Relaxed structures from a DFT study of a neutral Si atom on As's site in clean GaAs(001)-c(4×4)β

They can include metastable forms and reference structures, such as a clean host or a free molecule. Learned potentials proposed many of the starting structures, and made any amorphous part.

A slab (As61Ga48H12Si, net moment 0.2 μB), relaxed in r2SCAN+rVV10 with the first 28 atoms held:
122
Lattice="11.2954 0 0 0 11.2954 0 0 0 32.5" pbc="T T F"
H 3.413 0.589 6
H 9.061 0.589 6
H 5.058 2.235 6
H 10.706 2.235 6
H 0.589 3.413 6
H 6.237 3.413 6
H 3.413 6.237 6
H 9.061 6.237 6
H 5.058 7.882 6
H 10.706 7.882 6
H 0.589 9.061 6
H 6.237 9.061 6
As 4.236 1.412 6.994
As 9.883 1.412 6.994
As 1.412 4.236 6.994
As 7.06 4.236 6.994
As 4.236 7.06 6.994
As 9.883 7.06 6.994
As 1.412 9.883 6.994
As 7.06 9.883 6.994
Ga 0 0 8.406
Ga 5.648 0 8.406
Ga 2.824 2.824 8.406
Ga 8.472 2.824 8.406
Ga 0 5.648 8.406
Ga 5.648 5.648 8.406
Ga 2.824 8.472 8.406
Ga 8.472 8.472 8.406
As 1.419 1.377 9.818
As 7.068 1.376 9.815
As 4.2 4.242 9.822
As 9.847 4.245 9.815
As 1.42 7.024 9.815
As 7.068 7.024 9.818
As 4.2 9.892 9.814
As 9.849 9.891 9.823
Ga 5.621 2.79 11.209
Ga 11.262 2.795 11.203
Ga 5.614 8.442 11.208
Ga 11.267 8.435 11.21
Ga 2.757 5.587 11.267
Ga 8.408 5.582 11.267
Ga 2.761 11.229 11.261
Ga 8.405 11.234 11.267
As 4.198 1.366 12.628
As 9.845 1.381 12.629
As 4.203 7.014 12.624
As 9.839 7.028 12.626
As 1.347 4.178 12.667
As 6.993 4.184 12.665
As 1.361 9.825 12.668
As 7.01 9.818 12.664
Ga 2.785 2.77 14.057
Ga 8.441 2.796 14.064
Ga 11.224 5.607 14.064
Ga 5.648 5.664 14.091
Ga 2.811 8.426 14.063
Ga 8.39 8.372 14.092
Ga 5.593 11.238 14.063
Ga 11.249 11.264 14.057
As 7.02 1.365 15.449
As 4.196 4.2 15.435
As 1.372 7.013 15.449
As 9.833 9.837 15.436
As 1.372 1.366 15.48
As 9.831 4.202 15.512
Si 7.02 7.013 15.487
As 4.197 9.836 15.512
Ga 5.601 2.785 16.848
Ga 11.255 8.438 16.849
Ga 11.259 2.781 16.905
Ga 2.782 5.595 16.855
Ga 8.375 5.656 16.886
Ga 5.662 8.38 16.877
Ga 8.434 11.249 16.856
Ga 2.777 11.254 16.911
As 9.843 1.337 18.296
As 4.196 1.403 18.295
As 1.402 4.192 18.302
As 7.002 4.157 18.293
As 4.162 7.002 18.287
As 9.878 7.032 18.288
As 1.337 9.839 18.301
As 7.032 9.873 18.294
Ga 8.42 2.749 19.692
Ga 5.517 5.517 19.681
Ga 11.283 5.616 19.693
Ga 2.754 8.416 19.692
Ga 8.518 8.514 19.682
Ga 5.616 11.283 19.692
Ga 2.784 2.78 19.762
Ga 11.251 11.252 19.762
As 7.019 7.015 20.876
As 9.909 4.126 21.036
As 4.128 9.906 21.035
As 1.371 1.367 21.158
As 7.019 1.367 21.166
As 1.372 7.015 21.166
As 4.16 4.158 21.273
As 9.876 9.874 21.273
Ga 8.426 5.603 22.208
Ga 5.608 8.426 22.207
Ga 11.256 2.776 22.602
Ga 2.777 11.253 22.603
Ga 8.532 0.155 22.663
Ga 5.503 2.579 22.662
Ga 2.581 5.499 22.664
Ga 0.157 8.53 22.663
As 7.078 4.317 23.753
As 9.714 6.952 23.75
As 4.322 7.075 23.75
As 6.956 9.711 23.752
As 4.103 1.272 24.197
As 9.932 1.461 24.197
As 1.276 4.099 24.198
As 1.464 9.928 24.198
As 6.111 6.109 25.202
As 7.924 7.92 25.201
As 8.811 3.392 25.274
As 10.641 5.224 25.274
As 3.395 8.805 25.273
As 5.225 10.637 25.274

A slab (As61Ga48H12Si, net moment 0.6 μB), relaxed in r2SCAN+rVV10 with the first 28 atoms held:
122
Lattice="11.2954 0 0 0 11.2954 0 0 0 32.5" pbc="T T F"
H 3.413 0.589 6
H 9.061 0.589 6
H 5.058 2.235 6
H 10.706 2.235 6
H 0.589 3.413 6
H 6.237 3.413 6
H 3.413 6.237 6
H 9.061 6.237 6
H 5.058 7.882 6
H 10.706 7.882 6
H 0.589 9.061 6
H 6.237 9.061 6
As 4.236 1.412 6.994
As 9.883 1.412 6.994
As 1.412 4.236 6.994
As 7.06 4.236 6.994
As 4.236 7.06 6.994
As 9.883 7.06 6.994
As 1.412 9.883 6.994
As 7.06 9.883 6.994
Ga 0 0 8.406
Ga 5.648 0 8.406
Ga 2.824 2.824 8.406
Ga 8.472 2.824 8.406
Ga 0 5.648 8.406
Ga 5.648 5.648 8.406
Ga 2.824 8.472 8.406
Ga 8.472 8.472 8.406
As 1.42 1.376 9.818
As 7.069 1.375 9.814
As 4.199 4.242 9.822
As 9.847 4.245 9.814
As 1.421 7.023 9.814
As 7.069 7.023 9.817
As 4.2 9.892 9.814
As 9.849 9.891 9.822
Ga 5.621 2.789 11.208
Ga 11.261 2.794 11.203
Ga 5.614 8.44 11.208
Ga 11.266 8.434 11.209
Ga 2.756 5.586 11.267
Ga 8.407 5.581 11.268
Ga 2.76 11.228 11.261
Ga 8.404 11.232 11.267
As 4.197 1.365 12.626
As 9.844 1.38 12.627
As 4.202 7.012 12.622
As 9.839 7.027 12.624
As 1.347 4.176 12.666
As 6.992 4.182 12.663
As 1.36 9.824 12.667
As 7.01 9.817 12.663
Ga 2.785 2.768 14.057
Ga 8.439 2.794 14.063
Ga 11.223 5.606 14.063
Ga 5.646 5.662 14.093
Ga 2.81 8.424 14.062
Ga 8.39 8.372 14.094
Ga 5.593 11.237 14.062
Ga 11.249 11.263 14.057
As 7.019 1.363 15.447
As 4.195 4.198 15.432
As 1.371 7.011 15.447
As 9.833 9.837 15.434
As 1.371 1.364 15.478
As 9.828 4.202 15.51
Si 7.019 7.011 15.482
As 4.198 9.833 15.508
Ga 5.6 2.783 16.846
Ga 11.254 8.437 16.847
Ga 11.257 2.779 16.905
Ga 2.78 5.592 16.854
Ga 8.373 5.655 16.891
Ga 5.662 8.377 16.881
Ga 8.434 11.247 16.855
Ga 2.776 11.251 16.912
As 9.842 1.336 18.294
As 4.195 1.401 18.293
As 1.401 4.191 18.299
As 7 4.156 18.291
As 4.161 7 18.285
As 9.877 7.032 18.286
As 1.336 9.837 18.299
As 7.032 9.872 18.292
Ga 8.419 2.748 19.692
Ga 5.515 5.516 19.682
Ga 11.282 5.615 19.692
Ga 2.752 8.415 19.692
Ga 8.517 8.513 19.682
Ga 5.614 11.282 19.693
Ga 2.783 2.778 19.761
Ga 11.251 11.251 19.761
As 7.017 7.014 20.874
As 9.906 4.126 21.035
As 4.128 9.903 21.035
As 1.37 1.366 21.155
As 7.018 1.366 21.165
As 1.37 7.014 21.165
As 4.158 4.156 21.272
As 9.875 9.873 21.272
Ga 8.425 5.604 22.21
Ga 5.608 8.423 22.209
Ga 11.256 2.775 22.6
Ga 2.776 11.253 22.601
Ga 8.532 0.153 22.662
Ga 5.502 2.579 22.661
Ga 2.581 5.498 22.662
Ga 0.157 8.529 22.661
As 7.077 4.317 23.754
As 9.713 6.953 23.753
As 4.32 7.074 23.753
As 6.956 9.71 23.754
As 4.102 1.272 24.195
As 9.932 1.459 24.195
As 1.275 4.098 24.196
As 1.462 9.928 24.196
As 6.11 6.107 25.203
As 7.924 7.921 25.204
As 8.81 3.389 25.273
As 10.641 5.221 25.273
As 3.392 8.807 25.273
As 5.224 10.639 25.274

A slab (As61Ga48H12Si), relaxed in r2SCAN+rVV10 with the first 28 atoms held:
122
Lattice="11.2954 0 0 0 11.2954 0 0 0 32.5" pbc="T T F"
H 3.413 0.589 6
H 9.061 0.589 6
H 5.058 2.235 6
H 10.706 2.235 6
H 0.589 3.413 6
H 6.237 3.413 6
H 3.413 6.237 6
H 9.061 6.237 6
H 5.058 7.882 6
H 10.706 7.882 6
H 0.589 9.061 6
H 6.237 9.061 6
As 4.236 1.412 6.994
As 9.883 1.412 6.994
As 1.412 4.236 6.994
As 7.06 4.236 6.994
As 4.236 7.06 6.994
As 9.883 7.06 6.994
As 1.412 9.883 6.994
As 7.06 9.883 6.994
Ga 0 0 8.406
Ga 5.648 0 8.406
Ga 2.824 2.824 8.406
Ga 8.472 2.824 8.406
Ga 0 5.648 8.406
Ga 5.648 5.648 8.406
Ga 2.824 8.472 8.406
Ga 8.472 8.472 8.406
As 1.418 1.376 9.817
As 7.068 1.376 9.82
As 4.199 4.244 9.826
As 9.848 4.244 9.809
As 1.421 7.023 9.82
As 7.066 7.025 9.816
As 4.2 9.891 9.809
As 9.848 9.89 9.824
Ga 5.619 2.789 11.219
Ga 11.262 2.798 11.2
Ga 5.613 8.443 11.198
Ga 11.268 8.439 11.213
Ga 2.756 5.585 11.278
Ga 8.41 5.582 11.254
Ga 2.764 11.23 11.257
Ga 8.407 11.233 11.271
As 4.185 1.366 12.626
As 9.847 1.383 12.628
As 4.213 7.026 12.625
As 9.842 7.014 12.627
As 1.348 4.164 12.667
As 7.005 4.195 12.664
As 1.363 9.828 12.668
As 6.996 9.821 12.666
Ga 2.83 2.814 14.084
Ga 8.433 2.787 14.064
Ga 5.56 5.58 14.086
Ga 11.245 5.605 14.065
Ga 2.801 8.419 14.065
Ga 8.43 8.414 14.058
Ga 5.592 11.259 14.064
Ga 11.255 11.27 14.057
As 9.84 9.843 15.449
As 1.38 1.374 15.468
As 7.018 1.37 15.463
Si 4.191 4.195 15.451
As 9.836 4.198 15.501
As 1.376 7.011 15.463
As 7.014 7.008 15.475
As 4.194 9.841 15.501
Ga 5.561 2.821 16.81
Ga 2.817 5.553 16.817
Ga 11.267 8.438 16.847
Ga 11.274 2.781 16.906
Ga 8.408 5.61 16.922
Ga 5.616 8.413 16.914
Ga 2.777 11.268 16.913
Ga 8.435 11.261 16.854
As 9.847 1.341 18.296
As 4.209 1.405 18.297
As 6.991 4.143 18.294
As 1.404 4.206 18.302
As 4.147 6.992 18.287
As 9.877 7.044 18.286
As 1.341 9.844 18.301
As 7.043 9.874 18.292
Ga 8.428 2.757 19.694
Ga 5.521 5.522 19.679
Ga 11.278 5.609 19.692
Ga 2.76 8.425 19.693
Ga 8.515 8.512 19.691
Ga 5.608 11.279 19.692
Ga 2.782 2.778 19.75
Ga 11.255 11.256 19.761
As 7.017 7.016 20.882
As 9.908 4.129 21.047
As 4.129 9.908 21.047
As 1.372 1.371 21.158
As 7.02 1.368 21.157
As 1.37 7.018 21.157
As 4.159 4.159 21.266
As 9.877 9.877 21.271
Ga 8.425 5.605 22.216
Ga 5.607 8.425 22.215
Ga 11.262 2.776 22.604
Ga 2.775 11.259 22.605
Ga 8.531 0.158 22.66
Ga 5.5 2.58 22.655
Ga 2.58 5.499 22.655
Ga 0.16 8.531 22.659
As 7.075 4.317 23.757
As 9.715 6.956 23.755
As 4.318 7.075 23.755
As 6.956 9.714 23.755
As 4.103 1.28 24.198
As 9.933 1.461 24.196
As 1.28 4.103 24.199
As 1.461 9.932 24.198
As 6.109 6.109 25.205
As 7.924 7.923 25.204
As 8.812 3.391 25.274
As 10.643 5.223 25.274
As 3.392 8.81 25.273
As 5.224 10.643 25.274

A slab (As61Ga48H12Si), relaxed in r2SCAN+rVV10 with the first 28 atoms held:
122
Lattice="11.2954 0 0 0 11.2954 0 0 0 32.5" pbc="T T F"
H 3.413 0.589 6
H 9.061 0.589 6
H 5.058 2.235 6
H 10.706 2.235 6
H 0.589 3.413 6
H 6.237 3.413 6
H 3.413 6.237 6
H 9.061 6.237 6
H 5.058 7.882 6
H 10.706 7.882 6
H 0.589 9.061 6
H 6.237 9.061 6
As 4.236 1.412 6.994
As 9.883 1.412 6.994
As 1.412 4.236 6.994
As 7.06 4.236 6.994
As 4.236 7.06 6.994
As 9.883 7.06 6.994
As 1.412 9.883 6.994
As 7.06 9.883 6.994
Ga 0 0 8.406
Ga 5.648 0 8.406
Ga 2.824 2.824 8.406
Ga 8.472 2.824 8.406
Ga 0 5.648 8.406
Ga 5.648 5.648 8.406
Ga 2.824 8.472 8.406
Ga 8.472 8.472 8.406
As 1.42 1.377 9.816
As 7.066 1.376 9.82
As 4.2 4.244 9.817
As 9.848 4.244 9.818
As 1.419 7.025 9.821
As 7.069 7.023 9.815
As 4.2 9.891 9.817
As 9.848 9.891 9.817
Ga 5.616 2.796 11.209
Ga 11.265 2.792 11.21
Ga 5.619 8.439 11.2
Ga 11.262 8.441 11.21
Ga 2.76 5.582 11.267
Ga 8.406 5.585 11.266
Ga 2.76 11.231 11.261
Ga 8.411 11.233 11.266
As 4.195 1.369 12.628
As 9.836 1.381 12.627
As 4.203 7.024 12.626
As 9.852 7.015 12.626
As 1.345 4.189 12.667
As 7.008 4.169 12.665
As 1.36 9.828 12.668
As 7 9.821 12.664
Ga 2.774 2.77 14.055
Ga 8.489 2.832 14.097
Ga 5.614 5.617 14.056
Ga 11.19 5.567 14.098
Ga 2.8 8.426 14.065
Ga 8.432 8.408 14.056
Ga 5.595 11.252 14.064
Ga 11.252 11.277 14.055
As 7.026 1.372 15.437
As 4.191 4.196 15.446
As 1.368 7.008 15.44
As 9.839 9.844 15.445
As 1.37 1.37 15.491
Si 9.837 4.197 15.508
As 7.025 7.01 15.494
As 4.195 9.84 15.503
Ga 5.61 2.778 16.847
Ga 11.264 8.433 16.848
Ga 11.222 2.823 16.868
Ga 2.764 5.593 16.856
Ga 8.462 5.571 16.882
Ga 5.623 8.419 16.911
Ga 2.774 11.259 16.911
Ga 8.439 11.269 16.854
As 9.86 1.338 18.295
As 4.196 1.405 18.295
As 1.405 4.177 18.303
As 6.99 4.172 18.29
As 4.164 6.988 18.286
As 9.865 7.048 18.286
As 1.337 9.842 18.301
As 7.049 9.874 18.291
Ga 8.424 2.75 19.673
Ga 5.519 5.515 19.696
Ga 11.283 5.615 19.674
Ga 2.756 8.42 19.686
Ga 8.524 8.516 19.696
Ga 5.614 11.282 19.686
Ga 2.787 2.785 19.767
Ga 11.25 11.253 19.766
As 7.02 7.017 20.88
As 9.908 4.128 21.026
As 4.13 9.906 21.035
As 1.373 1.369 21.158
As 7.021 1.37 21.155
As 1.371 7.015 21.155
As 4.161 4.158 21.283
As 9.879 9.877 21.282
Ga 8.431 5.602 22.208
Ga 5.609 8.427 22.211
Ga 11.256 2.78 22.594
Ga 2.778 11.256 22.601
Ga 8.532 0.162 22.661
Ga 5.508 2.577 22.66
Ga 2.577 5.502 22.661
Ga 0.163 8.528 22.66
As 7.083 4.316 23.753
As 9.719 6.951 23.752
As 4.32 7.077 23.752
As 6.958 9.715 23.753
As 4.106 1.273 24.195
As 9.935 1.465 24.194
As 1.274 4.1 24.195
As 1.466 9.929 24.196
As 6.113 6.109 25.198
As 7.927 7.922 25.199
As 8.813 3.392 25.276
As 10.643 5.223 25.276
As 3.396 8.809 25.274
As 5.227 10.639 25.275

A slab (As61Ga48H12Si), relaxed in r2SCAN+rVV10 with the first 28 atoms held:
122
Lattice="11.2954 0 0 0 11.2954 0 0 0 32.5" pbc="T T F"
H 3.413 0.589 6
H 9.061 0.589 6
H 5.058 2.235 6
H 10.706 2.235 6
H 0.589 3.413 6
H 6.237 3.413 6
H 3.413 6.237 6
H 9.061 6.237 6
H 5.058 7.882 6
H 10.706 7.882 6
H 0.589 9.061 6
H 6.237 9.061 6
As 4.236 1.412 6.994
As 9.883 1.412 6.994
As 1.412 4.236 6.994
As 7.06 4.236 6.994
As 4.236 7.06 6.994
As 9.883 7.06 6.994
As 1.412 9.883 6.994
As 7.06 9.883 6.994
Ga 0 0 8.406
Ga 5.648 0 8.406
Ga 2.824 2.824 8.406
Ga 8.472 2.824 8.406
Ga 0 5.648 8.406
Ga 5.648 5.648 8.406
Ga 2.824 8.472 8.406
Ga 8.472 8.472 8.406
As 1.419 1.376 9.811
As 7.068 1.376 9.824
As 4.199 4.244 9.822
As 9.849 4.242 9.816
As 1.419 7.024 9.822
As 7.067 7.024 9.809
As 4.2 9.89 9.816
As 9.847 9.892 9.823
Ga 5.615 2.793 11.219
Ga 11.266 2.79 11.201
Ga 5.622 8.44 11.197
Ga 11.265 8.442 11.213
Ga 2.759 5.584 11.27
Ga 8.407 5.586 11.254
Ga 2.76 11.235 11.256
Ga 8.408 11.231 11.278
As 4.195 1.358 12.626
As 9.847 1.391 12.628
As 4.205 7.027 12.626
As 9.838 7.018 12.628
As 1.347 4.176 12.669
As 7.019 4.181 12.665
As 1.362 9.831 12.668
As 6.985 9.822 12.664
Ga 5.638 0.002 14.09
Ga 8.404 2.743 14.093
Ga 2.794 2.77 14.056
Ga 5.605 5.61 14.057
Ga 11.231 5.606 14.065
Ga 2.806 8.432 14.064
Ga 8.43 8.429 14.058
Ga 11.243 11.267 14.057
As 1.372 1.369 15.479
Si 7.018 1.368 15.455
As 4.193 4.196 15.461
As 9.829 4.194 15.494
As 1.372 7.017 15.452
As 7.02 7.016 15.484
As 4.201 9.85 15.491
As 9.835 9.849 15.461
Ga 8.397 0.012 16.816
Ga 5.642 2.737 16.809
Ga 11.262 8.445 16.846
Ga 11.254 2.779 16.907
Ga 2.773 5.596 16.854
Ga 8.414 5.606 16.922
Ga 5.622 8.435 16.913
Ga 2.785 11.262 16.912
As 9.844 1.327 18.298
As 4.194 1.422 18.297
As 1.401 4.192 18.303
As 6.974 4.161 18.294
As 4.164 6.996 18.286
As 9.874 7.049 18.286
As 1.338 9.848 18.301
As 7.059 9.88 18.291
Ga 8.424 2.757 19.675
Ga 5.522 5.526 19.696
Ga 11.278 5.615 19.687
Ga 2.757 8.427 19.686
Ga 8.513 8.516 19.695
Ga 5.61 11.284 19.675
Ga 2.782 2.779 19.767
Ga 11.255 11.263 19.767
As 7.018 7.022 20.891
As 9.905 4.13 21.036
As 4.128 9.913 21.036
As 7.018 1.373 21.149
As 1.371 1.373 21.169
As 1.37 7.021 21.154
As 4.157 4.163 21.275
As 9.878 9.88 21.274
Ga 8.427 5.605 22.215
Ga 5.605 8.436 22.214
Ga 11.253 2.78 22.603
Ga 2.78 11.26 22.605
Ga 8.529 0.165 22.655
Ga 5.504 2.579 22.655
Ga 2.578 5.506 22.66
Ga 0.16 8.535 22.659
As 7.077 4.319 23.756
As 9.716 6.958 23.753
As 4.317 7.083 23.753
As 6.955 9.722 23.756
As 4.105 1.28 24.198
As 9.928 1.466 24.196
As 1.274 4.107 24.197
As 1.464 9.933 24.197
As 6.109 6.114 25.2
As 7.924 7.927 25.2
As 8.809 3.396 25.277
As 10.64 5.228 25.275
As 3.393 8.812 25.277
As 5.224 10.644 25.278

A slab (As61Ga48H12Si), relaxed in r2SCAN+rVV10 with the first 28 atoms held:
122
Lattice="11.2954 0 0 0 11.2954 0 0 0 32.5" pbc="T T F"
H 3.413 0.589 6
H 9.061 0.589 6
H 5.058 2.235 6
H 10.706 2.235 6
H 0.589 3.413 6
H 6.237 3.413 6
H 3.413 6.237 6
H 9.061 6.237 6
H 5.058 7.882 6
H 10.706 7.882 6
H 0.589 9.061 6
H 6.237 9.061 6
As 4.236 1.412 6.994
As 9.883 1.412 6.994
As 1.412 4.236 6.994
As 7.06 4.236 6.994
As 4.236 7.06 6.994
As 9.883 7.06 6.994
As 1.412 9.883 6.994
As 7.06 9.883 6.994
Ga 0 0 8.406
Ga 5.648 0 8.406
Ga 2.824 2.824 8.406
Ga 8.472 2.824 8.406
Ga 0 5.648 8.406
Ga 5.648 5.648 8.406
Ga 2.824 8.472 8.406
Ga 8.472 8.472 8.406
As 1.42 1.376 9.82
As 7.067 1.376 9.815
As 4.201 4.242 9.823
As 9.848 4.244 9.815
As 1.42 7.024 9.815
As 7.066 7.025 9.817
As 4.199 9.893 9.815
As 9.848 9.89 9.823
Ga 5.619 2.787 11.21
Ga 11.262 2.796 11.21
Ga 5.616 8.443 11.201
Ga 11.271 8.439 11.209
Ga 2.757 5.586 11.266
Ga 8.409 5.584 11.257
Ga 2.761 11.229 11.269
Ga 8.407 11.237 11.266
As 4.195 1.378 12.629
As 9.847 1.37 12.627
As 4.2 7.028 12.627
As 9.843 7.016 12.626
As 1.36 4.174 12.668
As 7.007 4.182 12.666
As 1.349 9.829 12.668
As 6.997 9.824 12.665
Ga 0.002 0.018 14.087
Ga 2.744 2.726 14.089
Ga 8.454 2.787 14.064
Ga 5.603 5.619 14.056
Ga 11.235 5.598 14.064
Ga 2.8 8.439 14.065
Ga 8.435 8.419 14.056
Ga 5.583 11.249 14.065
As 7.02 1.368 15.45
As 4.186 4.191 15.438
As 9.845 9.85 15.435
Si 1.371 1.367 15.486
As 9.84 4.196 15.514
As 1.373 7.014 15.451
As 7.021 7.016 15.485
As 4.19 9.845 15.515
Ga 5.592 2.777 16.849
Ga 11.266 8.452 16.848
Ga 2.734 0.007 16.874
Ga 0.012 2.74 16.866
Ga 2.772 5.587 16.857
Ga 8.421 5.613 16.918
Ga 5.617 8.426 16.911
Ga 8.448 11.261 16.854
As 4.196 1.391 18.298
As 9.846 1.354 18.296
As 1.39 4.193 18.304
As 6.991 4.159 18.293
As 4.161 6.992 18.288
As 9.88 7.048 18.287
As 1.351 9.843 18.302
As 7.047 9.877 18.292
Ga 8.423 2.75 19.692
Ga 5.52 5.522 19.692
Ga 11.286 5.618 19.693
Ga 2.753 8.421 19.692
Ga 8.519 8.516 19.691
Ga 5.617 11.288 19.692
Ga 11.252 11.254 19.75
Ga 2.787 2.784 19.751
As 7.02 7.019 20.883
As 9.909 4.13 21.036
As 4.13 9.909 21.035
As 1.372 1.37 21.151
As 7.021 1.371 21.167
As 1.373 7.019 21.167
As 4.159 4.159 21.273
As 9.88 9.88 21.273
Ga 8.43 5.605 22.212
Ga 5.607 8.432 22.211
Ga 11.26 2.776 22.598
Ga 2.777 11.259 22.599
Ga 8.536 0.161 22.663
Ga 5.502 2.58 22.663
Ga 2.581 5.501 22.664
Ga 0.161 8.536 22.663
As 7.079 4.319 23.753
As 9.717 6.957 23.751
As 4.321 7.079 23.751
As 6.958 9.717 23.753
As 4.101 1.277 24.198
As 9.937 1.464 24.198
As 1.277 4.1 24.198
As 1.465 9.935 24.198
As 6.113 6.114 25.201
As 7.926 7.924 25.201
As 8.814 3.395 25.274
As 10.644 5.227 25.274
As 3.395 8.81 25.274
As 5.225 10.642 25.274

A slab (As61Ga48H12Si, net moment 0.5 μB), relaxed in r2SCAN+rVV10 with the first 28 atoms held:
122
Lattice="11.2954 0 0 0 11.2954 0 0 0 32.5" pbc="T T F"
H 3.413 0.589 6
H 9.061 0.589 6
H 5.058 2.235 6
H 10.706 2.235 6
H 0.589 3.413 6
H 6.237 3.413 6
H 3.413 6.237 6
H 9.061 6.237 6
H 5.058 7.882 6
H 10.706 7.882 6
H 0.589 9.061 6
H 6.237 9.061 6
As 4.236 1.412 6.994
As 9.883 1.412 6.994
As 1.412 4.236 6.994
As 7.06 4.236 6.994
As 4.236 7.06 6.994
As 9.883 7.06 6.994
As 1.412 9.883 6.994
As 7.06 9.883 6.994
Ga 0 0 8.406
Ga 5.648 0 8.406
Ga 2.824 2.824 8.406
Ga 8.472 2.824 8.406
Ga 0 5.648 8.406
Ga 5.648 5.648 8.406
Ga 2.824 8.472 8.406
Ga 8.472 8.472 8.406
As 1.421 1.376 9.819
As 7.068 1.375 9.814
As 4.201 4.243 9.822
As 9.848 4.244 9.814
As 1.421 7.023 9.814
As 7.067 7.024 9.816
As 4.198 9.893 9.815
As 9.847 9.891 9.822
Ga 5.618 2.786 11.209
Ga 11.261 2.793 11.211
Ga 5.614 8.442 11.2
Ga 11.27 8.438 11.208
Ga 2.755 5.584 11.267
Ga 8.407 5.582 11.258
Ga 2.76 11.229 11.27
Ga 8.405 11.235 11.267
As 4.194 1.378 12.627
As 9.847 1.367 12.625
As 4.199 7.027 12.624
As 9.842 7.015 12.624
As 1.36 4.173 12.666
As 7.006 4.18 12.664
As 1.347 9.828 12.666
As 6.996 9.822 12.663
Ga 11.294 0.015 14.091
Ga 2.743 2.725 14.092
Ga 8.452 2.784 14.063
Ga 5.601 5.616 14.057
Ga 11.235 5.596 14.063
Ga 2.798 8.437 14.064
Ga 8.433 8.417 14.057
Ga 5.582 11.249 14.064
As 7.019 1.365 15.448
As 4.185 4.191 15.435
As 1.371 7.013 15.448
As 9.842 9.847 15.432
Si 1.371 1.364 15.479
As 9.84 4.192 15.51
As 7.019 7.013 15.481
As 4.186 9.846 15.51
Ga 5.59 2.775 16.848
Ga 11.264 8.45 16.847
Ga 2.73 0.006 16.882
Ga 0.011 2.735 16.873
Ga 2.77 5.584 16.856
Ga 8.419 5.61 16.919
Ga 5.614 8.424 16.913
Ga 8.445 11.259 16.854
As 9.843 1.35 18.295
As 4.194 1.391 18.296
As 1.389 4.191 18.302
As 6.988 4.156 18.29
As 4.159 6.99 18.284
As 9.878 7.046 18.284
As 1.347 9.84 18.301
As 7.044 9.875 18.29
Ga 8.421 2.748 19.692
Ga 5.518 5.52 19.692
Ga 11.283 5.615 19.693
Ga 2.751 8.419 19.693
Ga 8.515 8.513 19.691
Ga 5.614 11.285 19.693
Ga 2.785 2.783 19.753
Ga 11.248 11.251 19.752
As 7.017 7.016 20.882
As 9.905 4.129 21.036
As 4.128 9.905 21.036
As 1.37 1.368 21.149
As 7.018 1.369 21.165
As 1.37 7.017 21.165
As 4.157 4.158 21.273
As 9.876 9.876 21.272
Ga 8.427 5.604 22.215
Ga 5.605 8.428 22.214
Ga 11.259 2.774 22.596
Ga 2.773 11.258 22.597
Ga 8.533 0.157 22.663
Ga 5.5 2.58 22.662
Ga 2.579 5.499 22.663
Ga 0.158 8.533 22.662
As 7.077 4.317 23.756
As 9.715 6.955 23.755
As 4.318 7.077 23.755
As 6.955 9.715 23.756
As 4.098 1.275 24.195
As 9.936 1.462 24.195
As 1.276 4.097 24.196
As 1.462 9.934 24.196
As 6.109 6.109 25.203
As 7.923 7.923 25.203
As 8.812 3.389 25.274
As 10.643 5.221 25.274
As 3.39 8.811 25.274
As 5.221 10.643 25.274
